{"formula": "Pd13Al2", "sg": "P-1", "case": "(221) surface", "xc": "DFT (r2SCAN)", "γ_surf [J/m^2]": 1.49}
{"formula": "Ca24Mg7SnO32", "sg": "Fmmm", "xc": "DFT (r2SCAN)", "atomic volume [Å³/atom]": 12.9}
{"formula": "ErMn₂O₅", "sg": "Pbam", "xc": "hybrid DFT (HSE06)", "E_f [eV/atom]": -2.50}
{"formula": "InGa₃₁O₄₈", "sg": "P1", "xc": "r2SCANh", "atomic volume [Å³/atom]": 9.4}
{"formula": "Ge2Te2Se", "sg": "Cmc21", "case": "neutral Ge vacancy, Ge-rich", "xc": "r2SCAN+rVV10", "E_form [eV]": 0.66}
{"formula": "La₂NiTiO₆", "sg": "P2₁/c", "xc": "r2SCAN+U", "density [g/cc]": 6.55, "energy above the convex hull of competing phases [meV per atom]": -28}
{"formula": "Ag₈Zn₃Sc₄ZrF₂₈", "sg": "P1", "xc": "DFT (r2SCAN)", "atomic volume [Å³/atom]": 14.0}
{"formula": "SrPdF₅", "sg": "C2/c", "xc": "r2SCAN+rVV10", "incompressibility [GPa]": 52}